Task: estimate the DFT (r2SCAN) result for the W_Cu defect in theta-copper dialuminide (I4/mcm) (remark: not checked against measurements).
Answer: trace of the relaxation volume tensor 10.4 Å3, formation energy sensitivity to equibiaxial tensile strain in the (001) plane, ∂E_form/∂ε -106 meV/% and formation energy change per unit tensile strain under [100] uniaxial stress -33 meV/%

Task: estimate the DFT (r2SCAN) result for P on Si's site in B20 CoSi (P213) (remark: a doubtful electronic state; not checked against measurements).
Answer: trace of the relaxation volume tensor -0.6 Å3, formation energy sensitivity to equibiaxial tensile strain in the (001) plane, ∂E_form/∂ε 12 meV/% and formation energy change per unit tensile strain under [100] uniaxial stress 4 meV/%